Simulation summary

## Sc5As4Se (Immm)
DFT-r2SCAN results
volume: 20.5 Å³ per atom

## In3TlSe4 (I422)
DFT-r2SCAN results
density-of-states mass of the electrons: 0.42 mₑ
density-of-states mass of the holes: 0.61 mₑ
electrons' least distance to the next band, among the states near their edge: 1.58 eV
electron mass in the lightest direction: 0.35 mₑ
electron mass in the heaviest direction: 0.47 mₑ
distance from the electrons' edge to the other spin's: 0.00 eV

## MnGe2Se4 (Ama2)
DFT-r2SCAN results
formation energy: -0.34 eV per atom

## In8Mg7CuF40 (P-1), (101) facet
DFT-r2SCAN results
surface energy: 0.71 J/m²

## Ti2Si3 (Fmmm), (101) facet
DFT-r2SCAN results
surface energy: 1.46 J/m²

## Cr3Si-type PtNb3, hydrogen interstitial
DFT-r2SCAN results
binding energy of one added H atom: 0.08 eV
volume that one added H atom takes up: 2.7 Å³
change of the cell's net moment with one H atom added: 0.00 μB

## Sn3Ca2O8 (C2/m)
DFT-HSE06 results
theoretical band gap: 4.37 eV

## RbAlO2 (Fd-3m)
HSE06+D3 results
theoretical band gap: 5.21 eV

## Sn2PtHf6 (P-62m), (10-10) facet
DFT-r2SCAN results
work function: 4.19 eV

## Hf3Cu4 (I4/mmm)
DFT-r2SCAN results
remark: the magnetic order is undecided
net magnetic moment: 0.04 μB per atom

## AlNaK2As2 (Ibam)
DFT-r2SCAN results
net magnetic moment: 0.00 μB per atom

## Sn2InI5 (I4/mcm)
r2SCAN+rVV10 results
density: 5.57 g/cm³
energy above competing phases: 13 meV/atom
cohesive energy: 2.59 eV/atom

## CuAu-ordered GaAs0.5P0.5
DD-r2SCANH with spin-orbit coupling results
theoretical band gap: 1.91 eV
measured: GaAs0.5P0.5 (alloy, F-43m): band gap 2.05 eV

## Nb3Cr2O12 (P21212)
DFT-r2SCAN results
largest atomic moment: 1.57 μB
magnetisation: 0.13 T
lead of parallel spins over the best other order: 8 meV per magnetic atom

## Ga3Sr3N5 (P-1)
r2SCAN+rVV10 results
net magnetic moment: 0.00 μB per atom

## Hg15Cu32PbO64 (I-4)
r2SCAN+U results
density: 8.41 g/cm³
energy above competing phases: 63 meV/atom
states at Fermi level: 0.11 per eV per atom

## cuspidine-type Ga2La4O9, (12-2) facet
DFT-r2SCAN results
remark: perhaps lowered by a distortion
surface energy: 1.09 J/m²

## SrV2O5 (Pmmn), (031) surface
r2SCAN+U results
surface energy: 0.97 J/m²

## CsCl-type ZnTi, (310) facet
DFT-r2SCAN results
work function: 3.91 eV

## Ti2GeO6 (Ibam)
DFT-HSE06 results
formation energy: -2.65 eV per atom

## NbZr2C2 (C2/m)
DFT-r2SCAN results
bulk modulus: 183 GPa

## ScHf5N6 (C2/m), dilute S solute
DFT-r2SCAN results
heat of solution of S on N's site: -0.56 eV
heat of solution of S on N's site at saturation: 2.55 eV
change of volume by one atom of S on N's site: 10.9 Å³

## Ag4SiO4 (P42/n)
r2SCAN+rVV10 results
density: 6.81 g/cm³
energy above competing phases: -4 meV/atom
cohesive energy: 4.34 eV/atom

## ZrSiO4 (I41/amd), interstitial F
the study of a defect (r2SCAN, against HSE06's band edges, with one trapped carrier's self-interaction removed) results
defect's formation energy in mid-gap, under the growth that favours it: 2.70 eV
mid-gap cost of interstitial F from its element: -0.04 eV